Calculations on ScAsO3 (space group C2/c) with r2SCAN yield a n(O 2p) per atom summed over filled states of 5.0 and a barycentre of the filled part of the O 2p band referenced to the valence band edge E_v of -2.82 eV. Calculations on Pm6CoBr10 (space group P-1) with r2SCAN+rVV10 yield a closest Pm–Co contact distance of 2.59 Å and a closest Pm–Br contact distance of 2.85 Å. Calculations on Mg₉Pt₂Sr (space group #141) with r2SCAN yield a principal component of the electric field gradient at the strontium site of -1.10 ×10²¹ V/m², a Sr-site field-gradient asymmetry parameter of 0.00, a magnitude of e²qQ/h at the Sr site of 8.09 MHz and a maximum strontium nuclear quadrupole resonance (NQR) frequency of 1.35 MHz. With r2SCAN+rVV10, we obtain for Bi₃InRb₆ (space group #11) an average Rb Bader charge of 0.70 e, an average In Bader charge of 0.11 e and an average Bi Bader charge of -1.44 e. Calculations on NbRh₂Zr₆ (space group #12) with r2SCAN yield a N(E_F) of 0.81 per eV per atom. With r2SCAN shifted to the HSE06 gap, we obtain for CuScSe₂ (space group #10) a calculated blueshift of the absorption onset from the bandgap of 0.62 eV, a photon energy hν at the 10 per micron onset of direct absorption of 2.20 eV, an absorption coefficient at 589 nm from direct transitions of 4.9 per μm and a η_max of an ideal 0.5 μm thick solar cell (direct transitions only) of 15.7 %. With r2SCAN, we obtain for TiPdIn2 (space group Cmcm) a closest Ti–Pd contact distance of 2.64 Å and a closest Pd–In contact distance of 2.69 Å. With r2SCAN, we obtain for MgZrPdAg (space group F-43m) a N(E_F) of 0.73 per eV per atom.